Compound	System	Functional	Remark	Thermochemical threshold energy at 0 K [eV]
gas-phase ion-pair formation e⁻ + WO(OMe) → W(OMe)⁺ + O⁻ + e⁻	-	CCSD(T)//ωB97X-D3(BJ)	not checked against measurements	13.40
gas-phase dissociative attachment (e + C2F5COF → CF3⁻ + CF2CFO)	parent molecule: pentafluoropropionyl fluoride	B2GP-PLYP-D3(BJ)//ωB97X-D3(BJ)	not checked against measurements	1.85
gas-phase ion-pair formation e⁻ + InMe(O2CH) → InMe⁺ + O2CH⁻ + e⁻	-	ωB97M-V//ωB97X-D3(BJ)	not checked against measurements	6.95
BCl(NH2)⁺ + NH2⁻ channel in the electron-impact ion-pair dissociation of gas-phase BCl(NH2)2	-	r²SCAN-D4//ωB97X-D3(BJ)	not checked against measurements	11.62
ion-pair production in the gas phase (e + IrOBr2 → IrBr2⁺ + O⁻ + e)	-	CCSD(T)//ωB97X-D3(BJ)	not checked against measurements; some of this molecule's thresholds have a large triples correction; a ground state's spin is unsure	12.63
gas-phase dissociative electron attachment e⁻ + Ta(OEt)4 → Ta(OEt)3⁻ + OEt	-	ωB97M-V//ωB97X-D3(BJ)	not checked against measurements; a structure keeps a stray imaginary mode	4.14
the gas-phase ion-pair formation e⁻ + NH2 → NH⁺ + H⁻ + e⁻	-	CCSD(T)//ωB97X-D3(BJ)	not checked against measurements; a ground state's spin is unsure; spin-contaminated	16.70
gas-phase DEA reaction ScFCl2 + e⁻ → ScCl2 + F⁻	-	PBE0-D3(BJ)//ωB97X-D3(BJ)	not checked against measurements	3.47